DFT results

Within DFT (PBEsol), the band of the skeletal bend at CH bonded to two C and O (mixed with the rock of CH3 bonded to C; skeletal bend at Hf bonded to two Cl and three O; 2 modes per cell) at the reacting site after the step O-HfCl3* + iPrOH → O-HfCl2(OiPr)* + HCl (earlier: HfCl4 binds at O-H and loses Cl as HCl) on SiO2(101) (α-cristobalite, 4.9 single silanols/nm²) (cell area 1.6 nm²) (remark: such values missed their lab check in r2SCAN+rVV10; another conformer than in r2SCAN+rVV10; the product may have lower forms) is found to have an intensity-weighted average harmonic wavenumber of 432 cm^-1.